{"compound": "ReO3-type aluminum trifluoride", "system": "(001) in-plane biaxial strain of -2%", "method": "DFT (r2SCAN)", "remark": "doubtful", "directionally averaged hole effective mass (harmonic mean) [m_0]": 2.209}
{"compound": "SnPt2S6", "space_group": "P-31m", "system": "-1% biaxial strain in the (0001) plane", "method": "GLLB-SC", "directionally averaged hole effective mass (harmonic mean) [m_0]": 0.823}
{"compound": "AlB2N3", "space_group": "Cmc2_1", "system": "(010) in-plane biaxial strain of -1.6%", "method": "DFT (r2SCAN)", "remark": "doubtful", "directionally averaged hole effective mass (harmonic mean) [m_0]": 1.130}
{"compound": "Pb4SSeTe2", "system": "free-standing 2D crystal", "method": "rev-vdW-DF2", "remark": "doubtful", "directionally averaged hole effective mass (harmonic mean) [m_0]": 0.278}
{"compound": "GaS (gallium monosulfide)", "space_group": "R3m", "system": "+1.2% uniaxial deformation along [0001]", "method": "PBEsol+D3(BJ)", "directionally averaged hole effective mass (harmonic mean) [m_0]": 0.364, "E_strained − E_unstrained [meV atom⁻¹]": 0.489, "axial stress under uniaxial loading (tensile positive) [GPa]": 0.546}
{"compound": "K2HF", "space_group": "P4/mmm", "system": "+1% biaxial strain in the (110) plane", "method": "DFT (PBEsol)", "directionally averaged hole effective mass (harmonic mean) [m_0]": 1.199, "E_strained − E_unstrained [meV atom⁻¹]": 0.655, "mean in-plane normal stress in the tension-positive convention [GPa]": 0.504}
{"compound": "O6PbSr2Zr", "space_group": "Pmm2", "method": "DFT (PBE)", "remark": "doubtful", "directionally averaged hole effective mass (harmonic mean) [m_0]": 2.362}
{"compound": "CaIn2AsP", "space_group": "P63mc", "method": "PBE+D4", "remark": "doubtful: the gap is so narrow that the bands may be inverted", "directionally averaged hole effective mass (harmonic mean) [m_0]": 0.065}
{"compound": "AlGaN2", "space_group": "P3m1", "method": "DFT (PBEsol)", "directionally averaged hole effective mass (harmonic mean) [m_0]": 0.695}
{"compound": "NbO8TaY2", "space_group": "P2", "system": "at 12 gigapascals", "method": "DFT (PBE)", "directionally averaged hole effective mass (harmonic mean) [m_0]": 1.854}
{"compound": "As2S3 (diarsenic trisulfide)", "space_group": "P-1", "system": "-1.5% uniaxial deformation along [100]", "method": "PBE+D3(BJ)", "directionally averaged hole effective mass (harmonic mean) [m_0]": 1.288, "E_strained − E_unstrained [meV atom⁻¹]": 0.462, "axial stress under uniaxial loading (tensile positive) [GPa]": -0.418}
{"compound": "PbFCl-type BaFI", "system": "-0.75% uniaxial deformation along [110]", "method": "DFT (PBEsol)", "remark": "doubtful", "directionally averaged hole effective mass (harmonic mean) [m_0]": 0.845}
{"compound": "GeN8Si5", "space_group": "Pm", "method": "DFT (PBEsol)", "directionally averaged hole effective mass (harmonic mean) [m_0]": 1.074}
{"compound": "Al3Cd2InO8", "space_group": "Cm", "system": "(001)-plane biaxial strain: +4.5%, cell clamped out of plane", "method": "DFT (PBE)", "remark": "doubtful", "directionally averaged hole effective mass (harmonic mean) [m_0]": 2.519}
{"compound": "Cd5SSe4", "space_group": "R3m", "system": "(001) in-plane biaxial strain of +1%", "method": "DFT (PBEsol)", "directionally averaged hole effective mass (harmonic mean) [m_0]": 0.154, "E_strained − E_unstrained [meV atom⁻¹]": 1.263, "mean in-plane normal stress in the tension-positive convention [GPa]": 0.875}
{"compound": "HgS2Zn", "space_group": "P3m1", "method": "DFT-LDA", "directionally averaged hole effective mass (harmonic mean) [m_0]": 0.143, "Voigt–Reuss–Hill shear modulus [GPa]": 23.57, "Young's modulus (Voigt–Reuss–Hill average) [GPa]": 63.79, "elastic stiffness c11 [GPa]": 97.76, "elastic stiffness c12 [GPa]": 55.54}
{"compound": "HfO6Sr2Ti", "space_group": "Amm2", "system": "+2.4% [100] uniaxial strain, lateral dimensions fixed", "method": "DFT (r2SCAN)", "remark": "doubtful", "directionally averaged hole effective mass (harmonic mean) [m_0]": 1.493, "E_strained − E_unstrained [meV atom⁻¹]": 7.116}
{"compound": "CO4Si", "space_group": "Cmmm", "method": "rev-vdW-DF2", "directionally averaged hole effective mass (harmonic mean) [m_0]": 1.576}
{"compound": "cubic lanthanum aluminum oxide", "system": "(111) in-plane biaxial strain of +1%", "method": "PBE+D4", "remark": "doubtful", "directionally averaged hole effective mass (harmonic mean) [m_0]": 0.923}
{"compound": "cubic K2SiF6", "space_group": "Fm-3m", "system": "-1.6% uniaxial strain along [001]", "method": "PBE+D3", "remark": "doubtful", "directionally averaged hole effective mass (harmonic mean) [m_0]": 5.374}
{"compound": "Sr2HgB2O6", "space_group": "R-3m", "method": "mBJ", "remark": "doubtful", "directionally averaged hole effective mass (harmonic mean) [m_0]": 1.500}
{"compound": "PbCdS2", "space_group": "R3m", "system": "at 6 GPa", "method": "PW91", "directionally averaged hole effective mass (harmonic mean) [m_0]": 0.733}
{"compound": "InAlN2", "space_group": "P3m1", "method": "DFT (r2SCAN)", "directionally averaged hole effective mass (harmonic mean) [m_0]": 0.488}
{"compound": "GaInS2", "space_group": "P-6m2", "method": "PBE+D3(BJ)", "directionally averaged hole effective mass (harmonic mean) [m_0]": 0.345, "Voigt–Reuss–Hill shear modulus [GPa]": 18.34, "Young's modulus (Voigt–Reuss–Hill average) [GPa]": 46.08, "elastic stiffness c11 [GPa]": 88.07, "elastic stiffness c12 [GPa]": 26.88}
{"compound": "S3SeTe2Zn6", "space_group": "Pmm2", "method": "DFT (PBEsol)", "directionally averaged hole effective mass (harmonic mean) [m_0]": 0.249}
{"compound": "CaO7Sr2Ti2", "space_group": "I4mm", "method": "DFT (PBE)", "directionally averaged hole effective mass (harmonic mean) [m_0]": 1.361}
{"compound": "Na3NbO8", "space_group": "I-42m", "system": "(001) in-plane biaxial strain of -2%", "method": "PW91", "directionally averaged hole effective mass (harmonic mean) [m_0]": 6.022}
{"compound": "InP (indium(III) phosphide)", "space_group": "R-3m", "method": "DFT (PBE)", "directionally averaged hole effective mass (harmonic mean) [m_0]": 0.105, "experiment": "InP (F-43m): hole mass 0.56 m_e (300 K)"}
{"compound": "LaLuO3", "space_group": "C2/m", "method": "DFT (PBE)", "remark": "doubtful", "directionally averaged hole effective mass (harmonic mean) [m_0]": 2.485}
{"compound": "YScInN3", "space_group": "C2/m", "method": "DFT (PBE)", "directionally averaged hole effective mass (harmonic mean) [m_0]": 0.487}
{"compound": "C8Si7Sn", "space_group": "Cm", "system": "shear strain of +1.5% between the [001] and [010] directions", "method": "DFT (PBEsol)", "directionally averaged hole effective mass (harmonic mean) [m_0]": 0.688, "E_strained − E_unstrained [meV atom⁻¹]": 1.277, "stress in shear [GPa]": 2.493}
{"compound": "Ge3O8Sn5", "space_group": "Cm", "method": "DFT-LDA", "directionally averaged hole effective mass (harmonic mean) [m_0]": 1.922}